Computed values

- 1T-PdSe2 (P-3m1), +2% uniaxial strain along [0001]: DFT-LDA D(E) averaged from about 0.2 eV below to about 0.2 eV above EF 0.410 states/eV per atom, Fermi-surface average of vF 5.880 10⁵ m/s, strain-induced change in total energy 1.595 meV/atom, σ_uniaxial (tensile > 0) 1.330 GPa
- aluminium diboride (AlB2) (P6/mmm): GGA-PBEsol D(E) averaged from about 0.2 eV below to about 0.2 eV above EF 0.124 states/eV per atom
- VCo (Pm-3m), on the lattice of VRu: HSE D(E) averaged from about 0.2 eV below to about 0.2 eV above EF 0.197 states/eV per atom, spin polarization ratio near the Fermi energy 67.50 %, maximum local spin moment 1.911 μB
- Nb2RuCu (Fm-3m): r²SCAN D(E) averaged from about 0.2 eV below to about 0.2 eV above EF 1.218 states/eV per atom, Fermi-surface average of vF 2.677 10⁵ m/s, ħω_p (directional average) 4.847 eV, orientation-averaged ρλ product 7.317 10⁻¹⁶ Ω m²